First-principles data

Within HSE06, t-phase ZrO2 (P42/nmc) with 18.8% Gd (cation-site basis) and 4.69% compensating O vacancies (O-site basis) (fully relaxed, single Zr26Gd6O61 SQS) (remark: not checked against measurements; the tetragonal cell is distorted, and is tetragonal only on average; nearer to cubic than to tetragonal) is found to have a one third of the trace of the optical dielectric tensor of 4.54.

Within PBEsol on rescaled r²SCAN geometries, a freestanding 1.83 nm (100) film of ZrN (zirconium nitride) in Fm-3m, #225 (number of atomic layers N = 8) (remark: this method missed its lab check on elements' work functions) is found to have a work function of 2.35 eV.

MoCl5 adsorbed on a full inhibitor layer of trimethoxy(phenyl)silane (bound by SiPh(OMe)3 → SiC8H11O2* + CH3O*; 1.1 per nm²), less one molecule per cell, on bare TiN(100) (1.78 nm² cell) was studied in transition-state theory on r²SCAN+rVV10 (remark: not checked against measurements; with estimated vibrations), where its Arrhenius activation energy E_a,des for desorption of the intact molecule, T = 400 °C equals 7.05 eV, its log10 of the desorption prefactor of the molecularly adsorbed species in s⁻¹ at 400 °C equals 19.3, its lg(k_des/s⁻¹), molecular desorption, T = 250 °C equals -48.7, its lg(k_des/s⁻¹), molecular desorption, T = 400 °C equals -33.5 and its lg(k_des/s⁻¹), molecular desorption, T = 550 °C equals -23.9.

An O atom (neighbours Ga at 1.82 Å (which has 4 O), Ga at 1.85 Å (3 O), Zn at 1.97 Å (4 O); 3.39 Å from the defect) at an O vacancy (charge +1; the missing O was bonded to 2 Ga and 1 Zn; nearest metals Ga at 1.9 Å, Zn at 2.6 Å, Ga at 2.9 Å, Zn at 3.1 Å and Zn at 3.2 Å) in a-In–Ga–Zn–O with cation ratio In:Ga:Zn = 1:1:2 was studied in r2SCAN (remark: a learned potential made the glass; this form is never the stable one in HSE06), where its integrated s spin density within the atom's PAW sphere equals 0.007 electrons and its spin-up minus spin-down p occupancy of the atom's PAW sphere equals 0.056 electrons.

Substitutional Hf on the Ga site (HfGa) in ZB gallium arsenide (chemical potentials referenced to the elemental phases) was studied in r²SCAN with HSE06 band edges (remark: not checked against measurements), where its formation energy (E_F = E_g/2) equals 0.61 eV and its favoured charge state with the Fermi energy at the middle of the band gap equals 1 e.

Within scalar-relativistic LDA, an isolated pair of neutral B and P atoms (lowest electronic state found, classical scattering by the repulsive part of the potential, by centre-of-mass energy) (remark: not checked against measurements) is found to have a diffusion cross-section Q⁽¹⁾ at E = 100 eV of 1.74 Å², a diffusion cross-section Q⁽¹⁾ at E = 300 eV of 0.850 Å², a diffusion cross-section Q⁽¹⁾ at E = 1000 eV of 0.346 Å² and a diffusion cross-section Q⁽¹⁾ at E = 3000 eV of 0.121 Å².

Within B2GP-PLYP-D3(BJ)//ωB97X-D3(BJ), the gas-phase dissociative ionization e⁻ + SiMe3(NCO) → SiMe3⁺ + NCO + 2 e⁻ (remark: not checked against measurements) is found to have a thermochemical threshold at 0 K of 11.62 eV.

Within B3LYP-D4/C-PCM, the first intermediate in the aqueous cleavage of the Si-O bond of Si(OH)3-OAs(OH)2 (a cluster model of arsenic-doped oxide) by water (helped by H3PO4) (3 further explicit waters, etchant at 1 mol/L, associative path; at this point: adduct) is found to have a silicon–oxygen separation along the bond to the leaving group of 1.753 Å.

Within LAK + Landauer transport, P at the Σ9 (114)[1-10] symmetric tilt boundary in body-centred cubic Mo (substitutional solute on the Mo site, 1.19 atoms nm⁻²) (remark: the same calculation in r2SCAN missed its lab check on pure metals' clean boundaries; may not be converged) is found to have a change in specific resistance relative to the clean grain boundary of -0.064 fΩ m², a specific resistance of 0.894 fΩ m², a ⟨R⟩, average electron reflection probability of 51.5 % and a G/A (Landauer) of 0.5754 ×10¹⁵ S/m².

Within r²SCAN+rVV10, a full inhibitor layer of trichloro(propyl)silane (bound by Si(nPr)Cl3 + H* → SiC3H7Cl2* + HCl) on methylated amorphous SiO2 (a model of SiOCH), with 2.8 Si-CH3 and 1.4 OH per nm² (1.45 nm² cell, 0.7 molecules per nm²) (remark: another form might fill its gaps; one patch of a glass that a learned potential made; the slab may have a lower form; this layer may not form) is found to have a surface coverage θ from the molecules' van der Waals radii of 0.27, a largest pinhole diameter of 8.5 Å and an average adsorbate height above the surface (to the top atom of each molecule) of 2.6 Å.

Within r2SCAN, a Zn atom (bonded to 4 O; 3.71 Å from the defect) at an O vacancy (charge 0; the missing O was bonded to 4 Zn; nearest metals Zn at 1.6 Å, Zn at 1.7 Å, Zn at 1.8 Å, Zn at 1.9 Å and Zn at 2.7 Å) in a-In–Ga–Zn–O with cation ratio In:Ga:Zn = 1:3:6 (remark: not checked against measurements; a learned potential made the glass; with the core hole its sign may differ) is found to have a Zn 1s XPS binding energy shift (initial-state approximation) referenced to the mean of all Zn sites in the defect-free film of -0.23 eV and an initial-state Zn 1s core-level shift (CLS) from the same atom's binding energy in the pristine structure of 0.05 eV.

Within r²SCAN+rVV10, the reaction [C2H3O2]* + Mo(cht)(CO)3 → [C2H3O2]Mo(cht)(CO)2* + CO (Mo(cht)(CO)3 = tricarbonyl(cycloheptatriene)molybdenum) at a full inhibitor layer of acetic acid (bound by AcOH + NH2* → C2H3O2* + NH3; 4.3 per nm²), less one molecule per cell, on a-Si3N4 surface bearing 4.3 NH2 groups and 4.3 NH groups per nm² (1.16 nm² supercell) (remark: an unconfirmed saddle; one patch of a glass that a learned potential made; the slab has a lower form) is found to have a Mo–O distance of the forming or breaking bond in the activated complex of 2.38 Å and a Mo–C distance of the forming or breaking bond in the activated complex of 2.79 Å.

the B–Pt pair (neutral atoms, isolated) (lowest state found, positive when the dipole vector (− to +) points toward Pt) was studied in scalar-relativistic r²SCAN, where its dipole moment with the atoms 1.1 Å apart equals 0.34 D, its dipole moment with the atoms 1.2 Å apart equals 0.60 D, its dipole moment with the atoms 1.3 Å apart equals 0.78 D, its dipole moment with the atoms 1.4 Å apart equals 0.91 D and its dipole moment with the atoms 1.5 Å apart equals 1.01 D.

Within ωB97M-V//ωB97X-D3(BJ), the gas-phase dissociation ScH2(NH2)⁺ (rearranged) → ScH(NH2)⁺ (rearranged) + H (remark: not checked against measurements; a ground state's spin is unsure) is found to have a dissociation energy at 0 K of 2.60 eV.

The (11-20) surface of TaSi2 in P6422 (outer planes as cut: TaSi2/Si2/Ta2/Si2 at depths of 0.0/1.1/1.2/1.3 Å) was studied in r²SCAN+rVV10//rev-vdW-DF2 (remark: not checked against measurements), where its WF equals 4.35 eV. When TaSi2 (P6222) is measured, the work function is 4.71 eV (298 K).

Within r²SCAN molecular dynamics, one impact of a neutral 6.8 eV Xe atom on clean Pt(111) surface (30° off-normal incidence, aimed along a line 1.00 Å from one top-layer Pt atom and 1.90 Å from another, substrate temperature 0 K, depths relative to the highest substrate atom, negative above it) (remark: one trajectory, not a mean) is found to have a projectile depth at 118.4 fs of -1.67 Å, a projectile depth at 160.4 fs of -1.96 Å, a projectile depth at 196.4 fs of -2.41 Å, a projectile depth at 232.4 fs of -2.90 Å, a projectile depth at 304.4 fs of -3.90 Å and a projectile depth at 340.4 fs of -4.38 Å.